Simulation summary

a 2-atom Sn cluster on Si(111), with one H on each top Si atom, lowest form found, unreacted with the surface by rev-vdW-DF2 (remark: the same calculation in r2SCAN+rVV10 missed its lab check; rests on an intact structure that is metastable against reacting with the surface; the program warned about an electronic state) → binding energy per atom against free atoms (positive if bound) 1.67 eV
Pt3/MoS2 monolayer, freestanding, with 1 in 16 top S atoms vacant, most favorable adsorption geometry found, cluster unreacted with the surface by rev-vdW-DF2 (remark: the same calculation in r2SCAN+rVV10 missed its lab check; the program warned about an electronic state) → binding energy per atom against free atoms (positive if bound) 4.52 eV